DFT results

crystal	symmetry	system	method	remark	result
Ni2Si	Pnma	(011) top surface, current along [100], single crystal with fully diffuse surfaces	r²SCAN + a Boltzmann size-effect model	not checked against measurements; its bulk resistivity comes from a calculation that missed its lab check	square-wire resistivity at 295 K (5 nm wide) 35.2 μΩ cm; square-wire resistivity at 295 K (10 nm wide) 26.5 μΩ cm; square-wire resistivity at 295 K (20 nm wide) 21.9 μΩ cm
CsCl-type LiAg	Pm-3m	(111) top surface, current in that plane and perpendicular to [10-1], single crystal with fully diffuse surfaces	r²SCAN + a Boltzmann size-effect model	not checked against measurements; its bulk resistivity comes from a calculation that missed its lab check	square-wire resistivity at 295 K (5 nm wide) 27.3 μΩ cm; square-wire resistivity at 295 K (10 nm wide) 17.6 μΩ cm; square-wire resistivity at 295 K (20 nm wide) 12.5 μΩ cm
V<sub>3</sub>B<sub>2</sub>	#127	single-crystalline, specularity parameter p = 0, average over crystal orientations	r²SCAN + a Boltzmann size-effect model	not checked against measurements; its bulk resistivity comes from a calculation that missed its lab check	square-wire resistivity at 295 K (5 nm wide) 39.8 μΩ cm; square-wire resistivity at 295 K (10 nm wide) 24.9 μΩ cm; square-wire resistivity at 295 K (20 nm wide) 17.3 μΩ cm; square-wire resistivity at 295 K (50 nm wide) 12.8 μΩ cm
ScNi<sub>2</sub>Si<sub>2</sub>	#139	J ∥ [1-10] on (111), single crystal, Fuchs-Sondheimer-type diffuse surfaces with p = 0	r²SCAN + a Boltzmann size-effect model	not checked against measurements; its bulk resistivity comes from a calculation that missed its lab check	square-wire resistivity at 295 K (5 nm wide) 40.7 μΩ cm; square-wire resistivity at 295 K (10 nm wide) 31.1 μΩ cm; square-wire resistivity at 295 K (20 nm wide) 25.9 μΩ cm